Compound & Symmetry & Method & Result \\
\hline
CdAg$_2$SiSe$_2$S$_2$ & C2 & r2SCAN & ratio of bulk to shear moduli (K/G) 3.54; longitudinal sound velocity v$_L$ 3.92 km s⁻¹; transverse speed of sound 1.77 km s⁻¹; mean acoustic wave velocity 2.00 km s⁻¹; Debye temperature T$_D$ 207 K; minimal lattice thermal conductivity (k$_{min}$) 0.50 W/m·K \\
RhRbAs & P4/nmm & r²SCAN+rVV10 & interband imaginary permittivity ε″ at 3 eV 6.1; interband imaginary permittivity ε″ at 5 eV 3.0 \\
Ru$_2$ThGe$_2$ & I4/mmm & r2SCAN & interband ε$_2$ averaged over 800–2500 nm 14 \\
CrAlY$_2$O$_6$ & P2$_1$/c & HSE06 & calculated band gap 5.1 eV \\
RhCoTiSi & F$\bar{4}$3m & r2SCAN & D(E$_F$) 0.11 per eV per atom \\
Zn$_5$Ni$_4$La$_2$ & Fmmm & r2SCAN & reflectance at a wavelength of 450 nm 53 %; reflectance at a wavelength of 550 nm 50 %; reflectance at a wavelength of 633 nm 54 %; reflectance at a wavelength of 650 nm 55 % \\
HfSc$_2$Se$_4$ & C2/m & r2SCAN & optical dielectric constant (real part, 633 nm) 1.8; imaginary part of the relative permittivity at 633 nm 4.1 \\
InCdNa$_2$O$_4$ & P2/m & r2SCAN & volume 13 Å³/atom \\
Ca2FeTa2O8 & C2/c & r²SCAN+U & calculated direct-gap volume deformation potential a$_V$ 2.84 eV; d ln μ/d ln V of the magnetic moment μ -0.01; inverse volume compressibility 99.2 GPa \\
Sn$_9$Mg$_2$Ba$_3$ & Immm & r2SCAN & bare conduction-electron plasma energy E$_p$ 3.30 eV; lowest of the three principal unscreened plasma energies 2.38 eV; lowest volume plasmon energy E$_p$ 11.32 eV; solar energy absorption of an opaque layer 40 %; VLT (10 nm film) 19 %; width of the photon-energy range with hyperbolic dispersion 0.21 eV \\
InRh$_8$La$_3$ & R3m & r2SCAN & bulk resistivity times mean free path along the axis where the product is largest 20.7 ×10⁻¹⁶ Ω m² \\
Y$_3$FrF$_{10}$ & Fm$\bar{3}$m & HSE06 & calculated minimum direct energy gap 9.21 eV; calculated energy gap including spin-orbit interaction 8.43 eV; calculated E$_g$^dir (with SOC) 8.50 eV \\
GaCu$_3$Sc$_4$ & R$\bar{3}$m & r2SCAN & absorption cross section per unit volume of a small sphere in water from 400 to 700 nm 20 μm²/μm³; absorption cross section per unit volume of a small sphere in water from 700 to 1350 nm 11 μm²/μm³ \\
Ga$_3$Mo$_2$Hf$_3$ & P6$_3$/mcm & r2SCAN & ΔH$_f$ -0.5 eV atom⁻¹ \\
Sc3Pd2Ga4 & C2/m & r2SCAN & ⟨V$_{Bader}$⟩(Sc) 11.4 Å³; ⟨V$_{Bader}$⟩(Pd) 22.6 Å³; ⟨V$_{Bader}$⟩(Ga) 19.1 Å³ \\
Fe$_2$AlO$_5$B & Pbam & r²SCAN+U & energy above the ground-state hull 1 meV atom⁻¹; crystal density 4.48 g cm⁻³ \\
Zn$_4$NbHf$_3$ & P4/mmm & r2SCAN & intraband plasma frequency 1.80 eV; root-mean-square Fermi velocity 3.12 ×10⁵ m/s; λ × ρ$_0$ 51.8 ×10⁻¹⁶ Ω m²; lowest plasma frequency ω$_p$ 1.70 eV; max. plasma freq. 1.97 eV; best-axis ρλ 47.0 ×10⁻¹⁶ Ω m² \\
Na2Sm2Ti3O10 & I4/mmm & r2SCAN & distance between the nearest titanium and oxygen atoms 1.75 Å; distance between the nearest sodium and oxygen atoms 2.27 Å; distance between the nearest samarium and oxygen atoms 2.47 Å \\
Bi$_3$Pd$_{12}$Sb & P4/mmm & r2SCAN & intraband plasma frequency 4.04 eV; root-mean-square Fermi velocity 3.30 ×10⁵ m/s; λ × ρ$_0$ 11.9 ×10⁻¹⁶ Ω m²; lowest plasma frequency ω$_p$ 3.77 eV; max. plasma freq. 4.17 eV; best-axis ρλ 11.1 ×10⁻¹⁶ Ω m² \\
AgTeO$_5$N & Pbcn & r2SCAN & ⟨V$_{Bader}$⟩(Ag) 18.4 Å³; ⟨V$_{Bader}$⟩(N) 5.1 Å³; ⟨V$_{Bader}$⟩(Te) 16.7 Å³; ⟨V$_{Bader}$⟩(O) 12.9 Å³ \\
C$_2$H$_6$Br$_2$SSe & P2$_1$/c & r²SCAN+rVV10 & centroid of the occupied Br 4p PDOS (E$_{VBM}$ = 0) -1.48 eV \\
SrY5Zn6 & Cmmm & r2SCAN & average partial charge on strontium by Bader partitioning 1.22 e; average partial charge on yttrium by Bader partitioning 1.48 e; average partial charge on zinc by Bader partitioning -1.44 e \\
Al$_3$Co$_8$Mn$_4$Ge & R$\bar{3}$m & r2SCAN & net spin moment 1.1 μB per atom \\
Fr$_2$VOF$_4$·H$_2$O & C2/c & r²SCAN+U & H quadrupolar coupling magnitude 0.239 MHz; highest zero-field quadrupole resonance frequency of the H nuclei 0.188 MHz \\